Computed values

At the rVV10 level, Ti3TaS2Te5Se [Pm] shows a volume of 26 Å³/atom.